{"formula": "triclinic Li7SbO6", "sg": "P1, triclinic", "xc": "DFT-r2SCAN", "formation enthalpy [eV/atom]": -2.0}